Calculated properties

When C9H3F2NO2S (C2/c) is calculated with r2SCAN+D3(BJ), the formation energy is -0.3 eV/atom.
When CF3I (Cmce) (under 0.5 GPa pressure) is calculated with HSE06+D3(BJ), the CBM effective mass is 7.25 m_0.
We ran r²SCAN on Ti3VC2P2 (P-3m1) (+2.4% uniaxial strain along [0001]) and found that its calculated bandgap is 0.0 eV.
When CdZnTe2 (Pna21) (-1.2% uniaxial strain along [001]) is calculated with GGA-PBEsol, the mh* (harmonic average over directions) is 0.185 m_0, the E(ε) − E(0) is 1.045 meV/atom and the uniaxial normal stress (compression negative) is -0.848 GPa.
When Sc2TlSe (scandium thallium selenide) (R3m) is calculated with PET-MAD-S 1.6 (machine-learned potential), the formation energy is -1.1 eV/atom.
We ran r2SCAN0 on C12H36Cl12O6S6Tc3 (P-1) and found that its magnetic moment per atom is 0.1 Bohr magnetons per atom.
When C13H10N4O5 (C2) (biaxial ε∥ = -3%, (010) plane) is calculated with HISS, the CBM effective mass is 3.10 m_0.
When V2MoSe6 (vanadium molybdenum selenide) (P-1) (atomic ordering with C2/m symmetry) is calculated with r2SCAN+D3(BJ), the volume per atom is 20 Å^3/atom.